Simulation summary

Calculations on the gas-phase ion-pair formation e⁻ + MoCp → Mo⁺ + Cp⁻ + e⁻ with ωB97M-V//ωB97X-D3(BJ) (remark: not checked against measurements) yield a thermochemical onset at 0 K of 7.51 eV.

Calculations on the boron–titanium complex (B_Si–Ti_Si) in beta-silicon nitride (space group P6₃/m, #176) (charge -1, Cs symmetry, local vibrational mode: the 3rd highest of 3, mostly of atoms other than the defect's B, in a phonon gap) with r2SCAN (remark: its lab check passed, but had no case like this; may lie within the host's longitudinal optical band) yield a harmonic vibrational frequency of 761 1/cm.